PBEsol on HSE06 geometries predicts that the O_C-Sn_C associate in cubic diamond (C) (charge -1, spin 1/2, about C1 symmetry, nucleus: C with 3 C at 1.48 to 1.50 Å and 1 Sn at 2.52 Å, with the most spin) has an isotropic ¹³C hyperfine coupling constant of 105 MHz, a ¹³C anisotropic hyperfine parameter b (A∥ = a + 2b) of 62.4 MHz and a spin-up minus spin-down electron count in the atom's Voronoi cell of 0.520 electrons.